Computed values

Compound & System & Theory & Remark & QTAIM charge of the reacting Al atom at the transition state [e] & QTAIM charge of the reacting O atom at the transition state [e] & QTAIM charge of the reacting F atom at the transition state [e] \\
\hline
amorphous Al2O3 with 7.2 OH per nm² & reaction MoOF4 → MoOF3* + F* at a full inhibitor layer of acetic acid (bound by AcOH + OH* → C2H3O2* + H2O; 5.4 per nm²), 1.11 nm² cell & r2SCAN+rVV10 & an unconfirmed saddle; one patch of a glass that a learned potential made; the reference layer relaxed to a lower form; the slab has a lower form & 2.59 & -1.45 & -0.91 \\